Calculations on the TiSi2(111) [Fddd]/chalcopyrite AgInTe2(110) interface with r2SCAN+rVV10 yield a minimum distance across the interface d_min of 2.42 Å and an interface dipole barrier of 0.17 eV. With r2SCAN+rVV10, we obtain for the hexagonal Zr(10-11)/orthorhombic BaMgF4(010) interface (remark: this method failed a lab check: work of separation) an interface separation energy of 0.80 J/m^2. With HSE06 with spin–orbit coupling, we obtain for the SiGe (Ge content 50%)–SiSn (Sn content 9.375%) heterointerface, strained to Si0.5Ge0.5 (110) a CBO (Si0.90625Sn0.09375 relative to Si0.5Ge0.5) of -0.240 eV, a VBO (Si0.5Ge0.5 relative to Si0.90625Sn0.09375) of 0.113 eV, a calculated bandgap of Si0.5Ge0.5 of 0.991 eV and a calculated bandgap of Si0.90625Sn0.09375 of 0.863 eV. Calculations on the TaN(10-10) [P-6m2]/B1 MgO(100) interface with r2SCAN+rVV10 yield a minimum distance across the interface d_min of 2.06 Å and an interface dipole barrier of 1.99 eV. Calculations on a film of a-Y0.8Hf0.2O0.97N0.42 on GaN with dielectric-dependent PBE0 (remark: a learned potential made the glass) yield a calculated insulator band gap of 3.953 eV. Calculations on AlMo on a-HfO2 with r2SCAN with HSE06 band edges (remark: a learned potential made the glass; doubtful) yield a Schottky barrier to the valence band of 4.18 eV. Calculations on a cubic VH2(111) contact to cubic SrO(100) with r2SCAN+rVV10 with HSE06 band edges (remark: this method failed a lab check: a barrier's change between two metals on one substrate) yield a Schottky barrier to the conduction band of 1.62 eV and a Schottky barrier to the valence band of 3.15 eV. With DFT (r2SCAN), we obtain for largely disordered HfRu on a-ZrO2 (remark: a learned potential made the glass; this method failed its lab check) an eWF of 3.652 eV.